RbFeF6 (space group R-3m) by B3LYP => G_H 5.89 GPa, Hill-averaged Young's modulus 15.42 GPa, stiffness matrix element C11 23.04 GPa, stiffness matrix element C12 10.38 GPa, stiffness matrix element C13 6.84 GPa, stiffness matrix element C33 26.32 GPa
Au₂Pt (space group Immm) by PBEsol => intrinsic resistivity at 300 K 2.7 micro-ohm cm
Zr₂SnS₆ (space group C2/m) by rVV10 => E_form -1.27 eV per atom
MgBiS2I (space group C2/m) by r2SCAN (remark: without LO-TO splitting) => top zone-centre optical mode 313 cm⁻¹
ZnGa₂GeN₄ (space group Pm) by LDA => E_form -0.64 eV per atom
epsilon-FeSi (space group P2₁3) by PET-MAD-S 1.6 (machine-learned potential) => volume 10.7 Å³ per atom
CaTlSbBr₅Cl (space group P1) by r2SCAN => D_calc 4.052 g/cm³, average nearest-neighbor distance ⟨d_NN⟩ 2.821 Å, lattice parameter a 7.081 Å, unit-cell parameter b 7.274 Å, lattice parameter c 7.297 Å, average distance between Cl and its 2 nearest neighbours 2.704 Å
BaCa (space group P-3m1) by PBEsol => volume 48.4 Å³ per atom
YPt6B2 (space group P6/mmm) by PBEsol (remark: without LO-TO splitting) => top zone-centre optical mode 651 cm⁻¹
RbScC₂S₄O₂ (space group P-1) by r2SCAN (remark: doubtful) => hole effective mass (harmonic mean over directions) 1.111 m0
Mg₄CdS₅ (space group I-4m2) by PBEsol0 => calculated minimum direct band gap 4.311 eV
stannite Cu₂ZnSiTe₄, uniaxial strain ε = +1.5% along [110] by HSE06 => calculated minimum direct band gap 1.074 eV, strain-induced change in total energy 1.219 meV atom⁻¹, uniaxial stress (tension positive) 1.258 GPa [expt.: unstrained Cu2ZnSiTe4 (stannite, I-42m): band gap = 1.47 eV (300 K, direct)]
AsSI (space group P21/m), on the lattice of AsSBr by r²SCAN+D3(BJ) (remark: without LO-TO splitting) => top zone-centre optical mode 333 cm⁻¹
RbBiSeTe (space group R3m) by MACE-MPA-0 (machine-learned potential) => G_H 12.87 GPa, Hill-averaged Young's modulus 32.35 GPa, stiffness matrix element C11 47.49 GPa, stiffness matrix element C12 13.24 GPa, stiffness matrix element C13 12.04 GPa, stiffness matrix element C33 33.14 GPa
Sr₂SeTe (space group P4/mmm) by PET-MAD-S 1.6 (machine-learned potential) => E_form -2.20 eV per atom
In₄AlAsBi₄ (space group R3m) by PBEsol => stiffness matrix element C44 14.66 GPa, polycrystalline Poisson's ratio ν (Hill average) 0.327, polycrystalline longitudinal elastic wave velocity v_l 2.996 km s⁻¹, transverse acoustic velocity v_T in polycrystalline form 1.518 km s⁻¹, θ_D from elastic constants 155.3 K